Computed values

| Compound | Case | Theory | A_iso(¹³C) [MHz] | Dipolar ¹³C hyperfine coupling constant T (A∥ = a_iso + 2T) [MHz] | N↑ − N↓ in the atom's Voronoi cell [electrons] |
|---|---|---|---|---|---|
| 4H-silicon carbide | oxygen–titanium defect pair (O_C–Ti_Si), 4H polytype, charge +1, spin 1/2, on the hexagonal site of C and the quasi-cubic site of Si, about Cs symmetry, nucleus: C with 3 Si at 1.83 to 1.85 Å and 1 Ti at 2.00 Å, 2.0 Å from the atom with the most spin, mean of 2 alike | PBEsol on HSE06 geometries | -8.22 | 0.58 | 0.001 |
| diamond (carbon) | boron–magnesium defect pair (B_C–Mg_C), charge +1, spin 1, about C3v symmetry, nucleus: C with 4 C at 1.48 to 1.55 Å, 1.48 Å from the atom with the most spin, mean of 3 alike | PBEsol on HSE06 geometries | -5.25 | 1.01 | 0.008 |